crystal  system  theory  remark  result
polar orthorhombic (Pca21) Hf0.5Zr0.5O2 with uncompensated vacancies on 1.56% of the O sites  stress-free, one quasi-random Hf16Zr16O63 cell  r²SCAN+rVV10  -  mean net Bader charge of Hf 2.73 e; mean net Bader charge of Zr 2.61 e; mean net Bader charge of O -1.36 e
low-density amorphous InGaZnO$_4$ (5.53 g/cm³)  O atom (neighbours Ga at 1.84 Å (which has 4 O), In at 2.09 Å (5 O), In at 2.10 Å (4 O)), pristine structure from quench run 3, 1 eV line broadening, absolute energy scale set by the measured peak of ZnO  r²SCAN with a full core hole  not checked against measurements; a learned potential made the glass  oxygen K-edge photoabsorption cross section at peak 1 of 2 0.82 Mb; O K-edge XAS intensity at the top of peak 2 of 2 (as a cross section) 1.16 Mb
one Ti atom adsorbed on O-covered TiN(111) (1 ML O at the positions of the next N plane)  -  r²SCAN+rVV10  this method missed its lab check on metal adatoms; an idealized termination  adatom adsorption energy E$_{ads}$ (gas-phase atom as zero, negative if bound) -5.251 eV
surface reaction MoBr$_2$_ads → MoBr_ads + Br_ads on single-crystal Mo(111)  -  harmonic transition-state theory on optB88-vdW//rev-vdW-DF2  the same calculation in rev-vdW-DF2 missed its lab check on barriers; the saddle is mainly another motion than the bond's breaking  base-10 logarithm of the forward reaction rate constant in s⁻¹ at 200 °C 10.2; base-10 logarithm of the forward reaction rate constant in s⁻¹ at 300 °C 10.6; base-10 logarithm of the forward reaction rate constant in s⁻¹ at 400 °C 10.9; log10 of the site-normalized backward rate constant in s⁻¹ at unit coverages, 300 °C 8.9
amorphous In-Ga-O with In:Ga = 1:1  O atom (bonded to 1 In and 2 Ga at 1.87 to 2.06 Å), sample 3, generated by quenching, no defect introduced  r²SCAN with semicore states  such values missed their lab check; a learned potential made the glass  ¹⁷O NMR quadrupolar coupling parameter C_Q 3.92 MHz
hydroxylated ($\bar{1}$11) surface of monoclinic HfO$_2$ with 2.3 terminal and 2.3 bridging OH groups per nm²  surface O atom (bonded to Hf, and to Hf of the adsorbate; accepting an H bond from O; 0.2 Å above the adsorbate-free surface's top heavy atom) beside the adsorbed product of the step (O)2Hf(NMe2)2* + H2O → (O)2Hf(NMe2)(OH)* + HNMe2 (earlier: Hf(NMe2)4 binds at O-H and loses NMe2 as HNMe2, then the grafted group loses NMe2 as HNMe2 to another O-H), surface coverage 0.76 nm⁻²  r²SCAN+rVV10  the product may have lower forms  oxygen–hafnium bond length 2.04 Å; O–Hf bond length to the adsorbate 1.92 Å; H-bond distance as acceptor, measured to the H on the donor O 2.00 Å
an antiparallel bilayer of SnS2 midway between AbC AcB and AbC BaC stacking  at +2% biaxial strain, sites lettered from the bottom, anions in capitals  HSE06-D3(BJ) on r²SCAN+rVV10 geometries  not checked against measurements; sensitive to the layer spacing, which this method didn't relax  energy measured from that of the AbC AcB stacking sequence 27.33 meV per unit cell
P on Se's site in free-standing monolayer 2H-WSe2  -  rev-vdW-DF2  -  favoured charge state q for E$_F$ in the middle of the gap -1 e
AsGaIn≡As• near Al$_2$O$_3$ on As-terminated In$_{0.5}$Ga$_{0.5}$As(001)  1.4 Å into the In0.5Ga0.5As from interface 2, the lower As-terminated (001) face of In0.5Ga0.5As against Al2O3, total charge 0, reaction: As-H → bare As + H on a nearby anion  r2SCAN  one path at one site in one model; only H's modes are counted; not checked against measurements  zero-point vibrational energy (ZPVE) correction to the forward barrier height, with H -0.070 eV; zero-point vibrational energy (ZPVE) correction to the forward barrier height, deuterium case -0.050 eV; ZPE correction to the reverse activation energy (H) -0.137 eV; change in reverse barrier height due to zero-point energy, D case -0.097 eV; ZPE correction to ΔE$_{rxn}$ with ordinary hydrogen (protium) 0.067 eV; ΔZPE of reaction for D 0.047 eV
Si(111), with one H on each top Si atom  etch step (*Si)2SiF2 + HCl(g) → (*Si)SiClF2 + *SiH (HCl breaking the Si-Si back bond; once the site has reacted with 1 HF), 1.15 nm² cell  r²SCAN+rVV10  -  interatomic Si-Cl distance in the activated complex (bond made by the reaction) 2.65 Å; interatomic Si-H distance in the activated complex (bond made by the reaction) 1.81 Å; r(Cl-H) at the TS, bond broken 1.67 Å; Si-Si interatomic distance at the saddle point, a bond the reaction breaks 2.70 Å; ν$_{imag}$ of the transition state (lower bound) 719 cm⁻¹
the reaction SiCl3F* → SiCl3* + F* on Si-terminated NiSi2(111)  -  RPBE//rev-vdW-DF2  not checked against measurements  ΔE$_r$ (each adsorbed species calculated separately) -0.64 eV
the gas-phase dissociative ionization e⁻ + TiCl(NMe2)2 → TiCl(NMe2)⁺ + NMe2 + 2 e⁻  -  B2GP-PLYP-D3(BJ)//ωB97X-D3(BJ)  not checked against measurements  thermochemical onset at 0 K 10.23 eV
an O vacancy near the interface of amorphous Al2O3 on amorphous InGa3Zn2O8  1.7 Å into the amorphous InGa3Zn2O8 from interface 2, total charge +2, reaction: H in the O vacancy + H on a nearby anion → the vacancy + H2  r²SCAN + harmonic transition-state theory  one path at one site in one model; may include a change elsewhere in the stack; only H's modes are counted, with one too many at the saddle; no tunnelling; not checked against measurements  reverse H/D kinetic isotope effect at 125 °C 0.6; reverse H/D kinetic isotope effect at 400 °C 0.9
3-atom iridium cluster supported on α-cristobalite SiO$_2$(101) with Si-H groups at a coverage of 4.9 nm⁻²  lowest-energy isomer located, incl. any surface reaction  PBEsol  the same calculation in r2SCAN+rVV10 missed its lab check; it reacts with the surface, and a lower structure may well be missing  energy per metal atom referenced to the bulk phase of the metal 2.48 eV; E$_{bind}$ per atom, free-atom reference (positive = stable) 5.89 eV
CHF$_3$ on 1L h-BN, free-standing  associative (non-dissociative) adsorption at 0.74 nm⁻²  r²SCAN+rVV10  -  shortest nonbonded H···B distance between adsorbate H and surface B 2.86 Å; largest change in carbon-fluorine bond length on adsorption 0.002 Å; largest change in carbon-hydrogen bond length on adsorption 0.001 Å
D022 Al3Hf(112) with one adsorbed O atom per cell  116 Å² surface cell  r2SCAN  not checked against measurements  k∥-conserving fraction of electron reflection 0.69; interband reflection fraction for electrons 0.27
gas-phase oxygen transfer Ir(acac)(CO)2 + N2O → IrO(acac)(CO)2 + N2  acac: acetylacetonate  PW6B95-D3(BJ)//ωB97X-D3(BJ)  the same calculation in ωB97M-V missed its lab check on activation energies  enthalpy change at 298 K from the separated reactants to the singlet activated complex of step 2 of 2 180.6 kJ/mol
As in place of one Rh atom 2.2 Å below the Rh(111) surface  -  rev-vdW-DF2  this method missed its lab check on pure metals  energy change on replacing one rhodium atom with arsenic drawn from gaseous AsH$_3$ less 3/2 H$_2$, the removed atom going to solid rhodium -0.97 eV; E$_{segr}$ from a like site at 4.3 Å depth to this site (negative if exothermic) -0.19 eV
oxygen at the coincidence-lattice interface between Mo(110) and the N-terminated (000$\bar{1}$) face of wurtzite-structure AlN  Mo-site substitutional solute 1.8 Å off the interface plane, 1 solute per 0.84 nm², 6:5 surface-cell ratio, 19.5° in-plane rotation, AlN under 1.4% and -0.6% strain  r2SCAN  not checked against measurements; an idealized interface, with no sites tried inside the AlN; a lower, rearranged form isn't counted; the solute relaxes over 1 Å off that site  E$_{seg}$ vs. interstitial solute in bulk Mo (E$_{seg}$ < 0: segregation favored) -2.02 eV
2H-MoS2 (P63/mmc) with As on 2.08% of the S sites (7.7×10²⁰ cm⁻³)  bulk layered crystal, periodic array of neutral dopants, at the undoped r2SCAN+rVV10 lattice, no spin-orbit coupling  HSE06 on r²SCAN+rVV10 geometries  this method missed its lab check  hole Drude effective mass 0.801 mₑ; ħω_p 1.15 eV
N on O's site in amorphous In-Ga-Zn oxide (In:Ga:Zn = 1:1:4)  at an O site originally bonded to Zn at 1.91 Å, Zn at 1.95 Å, Zn at 1.96 Å, In at 2.18 Å, Fermi level at the conduction band minimum, against ½N2 and ½O2  DD-PBE0  a learned potential made the glass; not checked against measurements, and a related check on crystals missed; one site in one model  defect formation energy, q = +1 6.48 eV; defect formation energy, q = -1 4.03 eV
F⁻ attack on a Si(OH)$_3$-OSi(OSiH$_3$)$_3$ cluster representing SiO$_2$ with Si–O bond rupture in aqueous medium  associative pathway, 3 additional explicit waters, etchant concentration 1 mol/L  ωB97M-V/SMD//B3LYP-D4  this method missed its lab check  gas-phase electronic energy term in the Gibbs free energy barrier ΔG‡ at 25 °C -120.7 kJ/mol; contribution of implicit solvation to the free energy of activation at 25 °C 84.2 kJ/mol; contribution of the zero-point energy change to the free energy of activation at 25 °C 18.0 kJ/mol; thermal enthalpy contribution to ΔG‡ at 25 °C -5.8 kJ/mol; contribution of the entropy of activation to ΔG‡ at 25 °C (−TΔS‡) 68.9 kJ/mol
bare Ru(0001)  reaction MoCl3* → MoCl2* + Cl* (further dissociation; following MoCl5 → MoCl4* + Cl* and then MoCl4* → MoCl3* + Cl*; the grafted Mo is bonded to four Ru of the surface), 1.01 nm² cell  r²SCAN+rVV10  other bonds change too  ZPVE correction to the barrier height, referenced to the path's starting point 0.00 eV
ligand-dissociation step Cu(cyclo[CH$_2$CH$_2$CHCHCH$_2$CHCHCH])* ⟶ Cu* + cyclo[CH$_2$CH$_2$CHCHCH$_2$CHCHCH]* at the Cu(111) surface  -  rev-vdW-DF2  this method puts whole depositions too far uphill  ΔE$_r$ (each adsorbed species calculated separately) 0.41 eV
Ce-doped monoclinic (P21/c) ZrO$_2$ with 6.25% of the cation sites substituted, the dopants filling adjacent cation planes in turn, normal to the polar phase's c axis  relaxed lattice, Zr$_{30}$Ce$_2$O$_{64}$ simulation cell  r²SCAN+rVV10  not checked against measurements  energy relative to the polar o-phase (Pca2_1) -19.1 meV per formula unit
isolated Rh atom on substrate-free 1T-ZrS$_2$ single layer with a cross-layer S vacancy pair on nearest-neighbour top and bottom sites  -  HSE06+rVV10 on r²SCAN+rVV10 geometries  the same calculation in r2SCAN+rVV10 missed its lab check; the empty opening is metastable  E$_{ads}$ at the most favorable site, referenced to the isolated atom, positive for binding 5.70 eV; relative energy of the permeation transition state (reference: isolated atom) -4.47 eV; energy relative to an adatom on the pristine sheet at its deepest site -1.48 eV; energy difference between the penetration transition state and an adatom on the pristine sheet, positive if the transition state is higher -0.26 eV
protonolysis reaction MoCl4 + (CH3)2NNH2 → Mo(CH3N(CH3)NH)Cl3 + HCl in the gas phase  -  PBE0-D3(BJ)//ωB97X-D3(BJ)  the same calculation in ωB97M-V missed its lab check on activation energies; the saddle lies below the separated products  enthalpy barrier at 298 K with respect to the free reactants on the triplet potential energy surface -33.3 kJ/mol
gas-phase reaction between TaF$_5$ and SiCl$_3$ yielding TaF$_4$ and SiCl$_3$F by abstraction  -  CCSD(T)//ωB97X-D3(BJ)  the same calculation in ωB97M-V missed its lab check on transition metals' reaction enthalpies; strong spin-orbit coupling is left out  enthalpy change from reactants to products at 298 K -67.4 kJ/mol
amorphous In-Ga-Zn oxide (In:Ga:Zn = 10:1:1)  Ga atom (bonded to 4 O; 3.90 Å from the defect) at interstitial H (charge +1; as a hydroxyl; nearest metals In at 2.5 Å, In at 2.6 Å, Zn at 2.8 Å, In at 3.1 Å and Ga at 3.3 Å)  HSE06 on r²SCAN geometries  such values missed their lab check; a learned potential made the glass  NQCC C_Q for Ga-71 -20.0 MHz
Si$_2$(ads) on CoSi$_2$(111) with Si termination  -  optB88-vdW//rev-vdW-DF2  the same calculation in rev-vdW-DF2 missed its lab check  energy of formation from SiH$_4$(g) and H$_2$(g) 0.19 eV
AlCl$_2$(a) → AlCl(a) + Cl(a) on the Al-terminated (110) face of Al$_3$Ti  -  optB88-vdW//rev-vdW-DF2  this method puts whole depositions too far uphill  ΔE$_r$ (each adsorbed species calculated separately) 0.34 eV
the third transition state in the aqueous cleavage of the Si-Sn bond of SiH2(OH)-SnH3 (a cluster model of SiGeSn) by HF  3 further explicit waters, etchant at 1 mol/L, associative path; at this point: Si-Sn breaks and H transfer  B3LYP-D4/C-PCM  -  d(Si–Sn) for the bond to the leaving group 2.838 Å; magnitude of the imaginary vibrational frequency 542 cm⁻¹